First-principles data

Task: estimate the HSE06 on r²SCAN geometries result for an O atom (bonded to 3 Ga; 2.07 Å from the defect) at an O vacancy (charge +2; the missing O was bonded to 4 Ga; nearest metals Ga at 2.1 Å, Ga at 2.2 Å, Ga at 2.3 Å, Ga at 2.5 Å and Ga at 3.4 Å) in amorphous Ga2O3 (remark: such values missed their lab check; a learned potential made the glass).
Answer: nuclear quadrupole coupling constant C_Q of ¹⁷O 5.07 MHz

Q: What does PBEsol on HSE06 geometries give for Fᵢ-Zr_Si in low quartz (SiO₂) (charge 0, spin 1/2, about C1 symmetry, nucleus: O with 1 Si at 1.67 Å and 1 Zr at 2.16 Å, with the most spin)?
A: The ¹⁷O isotropic hyperfine coupling constant is -22.4 MHz, the anisotropic ¹⁷O hyperfine coupling constant b (A∥ = a + 2b) is -99.8 MHz, the ¹⁷O CQ is -8.63 MHz and the N↑ − N↓ in the atom's Voronoi cell is 0.629 electrons.

Task: estimate the r²SCAN with semicore states result for an O atom (bonded to 2 In and 1 Ga at 1.90 to 2.30 Å) in amorphous InGaO_x (In/Ga = 2/1) (defect-free, quenched sample 7) (remark: such values missed their lab check; a learned potential made the glass; the sign means little, as η is near 1).
Answer: nuclear quadrupole coupling constant C_Q of ¹⁷O -3.40 MHz

Task: estimate the r²SCAN on HSE06 geometries result for Y_Zr-C_O in HfZrO₄ (Pc) (polar orthorhombic phase, Hf and Zr in alternate (001) planes, charge 0, spin 1/2, on the O site with 2 Hf and 1 Zr at a mean 2.11 Å, about C1 symmetry, nucleus: C with 1 O at 1.42 Å, 2 Hf at 2.17 to 2.21 Å, 1 Y at 2.52 Å and 1 Zr at 2.73 Å, part of the defect and with the most spin) (remark: this charge is never the stable one; in a test radical the isotropic part was over 25% off the all-electron value).
Answer: A_iso(¹³C) 103 MHz and b(¹³C) (where A∥ = a + 2b) 62.2 MHz

Task: estimate the r2SCAN result for an O atom (bonded to 2 Ga and 1 Zn; 3.37 Å from the defect) at an O vacancy holding two H (charge +2; as one H on metal and a hydroxyl; the missing O was bonded to 2 Ga and 1 Zn; nearest metals Ga at 1.9 Å, Ga at 1.9 Å, Ga at 2.9 Å, Zn at 3.0 Å and Zn at 3.3 Å) in amorphous Ga-Zn oxide (Ga:Zn = 1:2) (remark: not checked against measurements; a learned potential made the glass; without the cell's charged background, about 0.2 eV higher per unit of positive charge; with the core hole its sign may differ).
Answer: initial-state oxygen 1s core-electron binding energy minus its mean value in the film without defects 0.34 eV and defect-induced initial-state shift in the O 1s binding energy of the same atom 0.22 eV

Q: What does transition-state theory with Eckart tunneling on PW6B95-D3(BJ)//ωB97X-D3(BJ) give for the vapor-phase reaction CpRu(CO)2Et + TiCl₄ ⟶ CpRu(CO)2Cl + Ti(C₂H₅)Cl₃ (remark: not checked against measurements)?
A: The log₁₀ of the second-order rate constant (cm³ molecule⁻¹ s⁻¹) in the infinite-pressure limit at 100 °C is -32.1, the log₁₀ of the second-order rate constant (cm³ molecule⁻¹ s⁻¹) in the infinite-pressure limit at 200 °C is -28.5, the log₁₀ of the second-order rate constant (cm³ molecule⁻¹ s⁻¹) in the infinite-pressure limit at 300 °C is -26.2 and the log₁₀ of the second-order rate constant (cm³ molecule⁻¹ s⁻¹) in the infinite-pressure limit at 400 °C is -24.6.

Task: estimate the r²SCAN+rVV10//rev-vdW-DF2 result for AlH(CH₃)₂ adsorbed on the PF₃-precovered (2.9 nm⁻²), Al/Ir-terminated IrAl(110) surface (1.02 nm² cell) (remark: the same calculation in rev-vdW-DF2 missed its lab check on clean surfaces; a bond is so stretched that an adsorbate may be little more than its pieces).
Answer: E_ads (negative if bound) -3.08 eV

Q: What does r2SCAN give for N on O's site next to N on O's site in monoclinic HfO2 (P21/c) (on the O site with 3 Hf neighbours at a mean 2.08 Å and the O site with 3 Hf neighbours at a mean 2.08 Å, net spin 1 μB at charge +1 and 0 μB at charge 0) (remark: it has rearranged away from the named sites; one charge is never the lowest (negative U); the host also self-traps holes; such barriers missed their lab check, and real ones can be far lower)?
A: The Marcus barrier for valence-band hole capture by the 0 charge state is 0.15 eV.

Task: estimate the DD-PBE0 on HSE06 geometries result for Co on Ge's site in diamond-cubic Ge (Fd-3m) (at the measured lattice, charge -2, spin 3/2, about Td symmetry, nucleus: Co with 4 Ge at 2.35 to 2.36 Å, part of the defect and with the most spin) (remark: transition-metal guests' couplings missed their lab check; the orbital term is left out, and may be large).
Answer: isotropic HFC a_iso for cobalt-59 -41.5 MHz and anisotropic ⁵⁹Co hyperfine parameter b (A∥ = a + 2b) 0.00 MHz

Q: What does RPBE//r²SCAN+rVV10 give for the reaction N(g) → N(surface) on initially bare Ir(100), after adsorbing 3.4 N per nm² (1.18 nm² cell) (remark: r2SCAN+rVV10 missed its lab check; a rebuilt layer, which a real surface needn't reach)?
A: The average ΔE of reaction over the coverage range from zero to the present coverage is -4.97 eV.

Q: What does PBEsol ΔSCF on r²SCAN+rVV10 geometries give for an N atom (bonded to 2 C and Ta; one of 4 alike) of intact adsorbed Ta(NMe2)5 on bare GaAs(110) surface (coverage 0.74 per nm²) (remark: not checked against measurements)?
A: The N 1s binding energy shift with respect to N bonded to 2 C and Ta in gaseous pentakis(dimethylamido)tantalum, average of 5 such atoms is -0.06 eV.

Q: What does HSE06 ΔSCF give for a Si atom (bonded to 1 H at 1.56 Å and 3 Si at 2.33 to 2.34 Å; bonded to the added H; 7.7 Å into the Si0.75Ge0.25 from the interface) at interstitial H (charge +1; 6.8 Å into the Si0.75Ge0.25 from the interface) in a stack of SiO₂/Si₀.₇₅Ge₀.₂₅(001) strained to Si (remark: atoms' shifts narrowly missed their lab check; one small model of the interface; the alloy is an ordered stand-in; the frozen core made Si's shifts 12% too large in test molecules)?
A: The Si 2p core-level shift (CLS) from the mean binding energy inside the Si₀.₇₅Ge₀.₂₅ in the absence of the defect is 0.93 eV.

Task: estimate the r2SCAN result for an O atom (neighbours In at 2.04 Å (which has 6 O), In at 2.08 Å (7 O), In at 2.10 Å (3 O); 2.97 Å from the defect) at an O vacancy with one H 2.5 Å away (charge -1; as H on metal; the missing O was bonded to 3 In; the metals nearest to the vacant site are In at 1.6 Å, In at 1.9 Å, In at 2.2 Å, Ga at 3.2 Å and In at 3.5 Å) in amorphous InGaO_x (In/Ga = 1/1) (remark: not checked against measurements; a learned potential made the glass; metals trap two of the electrons, and in HSE06 such forms are almost never as stable as charge +1; without the cell's charged background, about 0.2 eV higher per unit of positive charge; with the core hole its sign may differ).
Answer: initial-state oxygen 1s core-electron binding energy minus its mean value in the film without defects -0.42 eV and defect-induced initial-state shift in the O 1s binding energy of the same atom -0.48 eV

Task: estimate the ωB97M-V/SMD//B3LYP-D4 with no outer waters result for the aqueous conversion of [Zr(C2H3O3)(OH)(H2O)5]²⁺ (dodecahedral, singlet, ligand bound by 1 alcohol OH and 1 carboxyl O, protonated at coordinated alcohol O) to [Zr(C2H3O3)(OH)(H2O)4]²⁺ (pentagonal bipyramidal, singlet, ligand bound by 1 alcohol OH and 1 carboxyl O, protonated at coordinated alcohol O) (balanced by liquid water; ligand, in any protonation state: glycolate) (remark: not checked against measurements).
Answer: standard Gibbs energy change at 25 °C -6.8 kJ mol⁻¹

Task: estimate the PBEsol result for ZnO (wurtzite), Ce content 4.17% of cation sites, compensating cation vacancies 4.17% of cation sites (stress-free, one quasi-random Zn44Ce2O48 cell) (remark: not checked against measurements).
Answer: lattice parameter a 3.221 Å and c lattice parameter 5.243 Å

Task: estimate the PBEsol result for iron at the coincidence-lattice interface of copper (111) with the titanium-terminated (111) face of TiN (one solute atom per 0.66 nm², matched at 4:3 surface cells, rotated by 30°, TiN strained by -2.4% and -2.4%) (remark: not checked against measurements; an idealized interface, with no sites tried inside the TiN).
Answer: segregation energy at the most stable site, relative to a substitutional site in bulk Cu (negative = favorable segregation) -0.38 eV

Task: estimate the DD-r²SCAN result for the point defect Va_Zr in ZrSiO₄ (I4₁/amd) (net spin 0 μB at charge 0 and 1 μB at charge -1, in a metastable form at charge -1) (remark: a lower electronic state was found; one charge is never the lowest (negative U); such values missed their lab check).
Answer: vertical emission energy for radiative electron capture at charge state 0 0.95 eV, vertical absorption energy for exciting an electron from the defect at charge -1 to the conduction band 7.56 eV, vertical PL energy, valence band hole captured by the defect at q = -1 0.12 eV and vertical excitation energy from the VBM to the defect level, initial charge state 0 6.73 eV

Q: What does harmonic transition-state theory on r²SCAN+rVV10//rev-vdW-DF2 give for the elementary step Mo(acac)3* → Mo(CH₃C(O)CC(CH₃)O)(acac)2* + H* on Mo(110) with 14.3 Zn nm⁻² preadsorbed (1.75 nm² cell, acac: acetylacetonate) (remark: the same calculation in rev-vdW-DF2 missed its lab check on clean surfaces' barriers; may be too fast, as any rise to the separated fragments isn't counted)?
A: The log10 k_fwd (s⁻¹) at 200 °C is -8.9, the log10 k_fwd (s⁻¹) at 300 °C is -5.4, the log10 k_fwd (s⁻¹) at 400 °C is -2.9 and the log10 γ at 300 °C, γ = reaction probability per gas-surface collision is -18.5.

Task: estimate the BEEF-vdW on rescaled rev-vdW-DF2 geometries result for inward diffusion of O at the Cu(100) surface (the most weakly bound atom of an adsorbed layer of 5.1 O atoms/nm² (3 per cell), with the others left on the surface, from its most stable site on the surface to that up to 2.15 Å deep) (remark: not checked against measurements).
Answer: overall barrier height excluding zero-point energy 1.47 eV

Q: What does rev-vdW-DF2 give for a single C adatom on monolayer MoSe2 (remark: not checked against measurements; the adatom is metastable, as it's lower once it enters or rearranges the surface)?
A: The energy change on adsorbing an isolated atom on the surface (negative if bound) is -4.229 eV.

Task: estimate the rev-vdW-DF2//r²SCAN+rVV10 result for the reaction Se (adatom) + Si (top layer) → Se (top layer) + Si (adatom) (an adatom's exchange into the top layer) on clean Si₀.₇₅Ge₀.₂₅(001)-(2×1) surface, pseudomorphically strained to Si (−1.0% strain) (2.36 nm² cell) (remark: not checked against measurements; a bare dimer is flat rather than buckled in some state; one random arrangement of the alloy).
Answer: ΔrE 0.25 eV

Q: What does HSE06 on r²SCAN geometries give for an In atom (bonded to 5 O; to 6 O without the defect; 2.36 Å from the defect) at an O vacancy holding two H (charge 0; as two H on metals; the missing O was bonded to 3 In; nearest metals In at 1.8 Å, In at 2.3 Å, In at 2.4 Å, In at 3.1 Å and In at 3.3 Å) in amorphous InZnO_x (In/Zn = 5/1) (remark: such values missed their lab check, which had only other elements; a learned potential made the glass)?
A: The ¹¹⁵In NQCC (C_Q) is 100 MHz.

Q: What does RPBE on rescaled r²SCAN geometries give for cleavage through a sheet of Pb on Rh sites in the (111) plane of Rh (Fm-3m) (4.0 Pb per nm² or 1 per 4 primitive cells of the plane, neutral cell, cut between atomic planes 2.19 Å apart) (remark: not checked against measurements; may be of another magnetic state)?
A: The change in the work of rigid separation from the pure host value, per lead atom is -1.39 eV, the peak cohesive stress in unrelaxed cleavage, approximated by the stress at r2SCAN's peak-stress opening is 23.2 GPa and the estimated change in peak cohesive stress (σ_max − σ_max,pure)/σ_max,pure at the r2SCAN peak-traction opening is -22.2 %.

Task: estimate the r²SCAN+rVV10 result for the reaction Ge-Se + HBr → Ge-Br + H-Se of one molecule with one Ge-Se bond in vitreous GeSe₂ (at one 2.5 Å bond picked for a low transition state, with the attacked Ge bonded to 3 Se, and the leaving Se to 2 Ge at an angle of 93° to the bond) (remark: this method missed its lab check on reaction energies; a learned potential made the glass).
Answer: energy of the product minus that of the free molecule plus the empty glass -0.18 eV